Simulation summary

crystal & case & method & remark & energy relative to the polar form [meV per 5-atom cell] \\
\hline
monolayer Ga$_{2}$S$_{3}$ in the α-In$_{2}$Se$_{3}$ structure & at -4% biaxial strain, in a form with sixfold metals and the middle anion centred (AbCaB), on the polar form's lattice & PBEsol & not checked against measurements & 165.62 \\